DFT results

DFT-HSE06 predicts that rhombohedral LiGeAs [R3m] has a highest zone-center phonon frequency of the computed cell of 285.6 cm⁻¹.